At the PW91 level, the (010) surface of C54 TiSi2 (Fddd) (8.3 Å film) shows a workfunction of 4.5 eV. Experimentally, TiSi2 (Fddd) has a work function of 3.95 eV.
At the LDA level, the diruthenium phosphide (111) surface (Fm-3m, No. 225) (9.5 Å thick film) shows a workfunction of 5.0 eV.
At the r2SCAN+rVV10 level, a two-dimensional crystal of WSSe (R3m, No. 160) (number of layers: 4) (remark: doubtful) shows a workfunction of 3.4 eV.
According to r2SCAN+rVV10, a (001) slab of thorium monoantimonide (approx. thickness 13 Å, As instead of the outermost Sb) has a workfunction of 3.1 eV.